| crystal | symmetry | system | functional | remark | result |
|---|---|---|---|---|---|
| orthorhombic In11 Sr3(011) slab | Immm | In-terminated, with Sr beneath | DFT-r2SCAN | - | work function 3.7 eV |
| Ba2Cu2Cd2S5 | C2/m | (100) surface, ending in Ba over S, from the bulk band edges | DFT-HSE06 | - | ionization energy 4.4 eV |
| tetragonal ordered KMgAs0.5P0.5 | P4mm | substitutional O on the P site (O_{P}) | r²SCAN+rVV10 with HSE06 band edges | - | transition level above valence band (+1/0) 1.67 eV; transition level below conduction band (+1/0) 0.60 eV |
| orthorhombic As4 Mg5 Rb2 | Cmcm | Mg monovacancy (V_{Mg}), 4c site at fractional coordinates (0, 0.01, 0.25), growth optimized for forming this defect | r²SCAN+rVV10 with HSE06 band edges | - | formation energy with Fermi level at valence band top (charge 0) 1.89 eV; formation energy with Fermi level at valence band top (charge -1) 2.36 eV; formation energy with Fermi level at valence band top (charge -2) 3.51 eV |
| orthorhombic calcium selenogallate | Fddd | Ca monovacancy (V_{Ca}), 8b lattice site, (x, y, z) = (0.12, 0.12, 0.62), growth limit where this defect forms most easily | r²SCAN with HSE06 band edges | - | formation energy with Fermi level in mid gap 0.34 eV |
| 2H-WS2 | P63/mmc | Na on W's site, in the growth that favours it most | r²SCAN+rVV10 with HSE06 band edges | further charges may be stable | formation energy with Fermi level in mid gap 3.92 eV |
| rhodochrosite (manganese carbonate) | - | (01-12)-oriented surface, terminated by a half layer of CO, with O beneath, from the bulk band edges | r²SCAN+U | - | electron affinity 2.7 eV |
| TaNbGaC | P63mc | (10-11) surface, ending in C over Ga and Ta and, on the other side, ending in Ga over Nb | DFT-r2SCAN | - | mean surface energy 2.34 J/m²; mean tensile surface stress averaged over directions 1.4 N/m |